Calculated properties

PBEsol gives the (0001) facet of Pt3Ga2Te2 [R-3m] a surface energy of 0.35 J/m².
RPBE predicts that the (0001) facet of ScZr6Sn2N6 [R-3m] (slab: large) has an adsorption energy of O by RPBE of 1.22 eV.
r²SCAN+rVV10 predicts that Ge28Sb3 [R3m] has a net moment of 0.00 μB per atom.
r2SCAN gives ScNi3Cu2 [Cmmm] a shear modulus of 73 GPa and a Young's modulus of 191 GPa.
r2SCAN gives Ca6ZrO8 [Fm-3m] a density of 3.51 g/cm³, an energy above competing phases of 16 meV/atom and a cohesive energy of 6.06 eV/atom.
the study of doping limits (r²SCAN+rVV10, against HSE06's band edges) gives LiAlSi2P4 [I-4] a p-type doping limit above the valence-band top of 0.94 eV, a n-type doping limit below the conduction-band bottom of -0.06 eV and a lower doping limit of -0.06 eV.
r2SCAN predicts that Ni3Ga2Al [P-3m1] has a shear modulus of 61 GPa and a Young's modulus of 165 GPa.
r2SCAN gives TiIr4Zn3 [Im-3m] a volume of 13.8 Å³ per atom.